As measured, NaN3 (R-3m) has an electronic permittivity of 2.2, a refractive index of 1.38 (in the basal plane) and a size of the birefringence of 0.36 (at 589 nm). We ran GGA-PBEsol on β-sodium azide and found that its lowest q = 0 optical phonon frequency ν_opt (minus sign if imaginary) is 126.7 cm^-1, its direction-averaged optical dielectric constant is 2.347, its long-wavelength refractive index n_∞ averaged over polarisation directions is 1.532 and its Δn (n_e − n_o) is 0.429.
We ran r²SCAN on TiAgAl2 (P4/mmm) and found that its bulk modulus B is 119 GPa.
We ran GGA-PBE on 4H-elemental silver (P6₃/mmc, no. 194) (P63/mmc starting geometry) (remark: doubtful) and found that its average v_F is 13.79 10⁵ m/s.
When ScZn (Fd3̄m, no. 227) (lattice fixed to that of LiZn) is calculated with GGA-PBEsol, the near-Fermi-level density of states (DOS, window half-width ≈ 0.2 eV) is 1.759 states/eV per atom, the average v_F is 1.976 10⁵ m/s, the ħω_p (directional average) is 4.608 eV and the orientationally averaged ρλ figure of merit is 6.139 10⁻¹⁶ Ω m².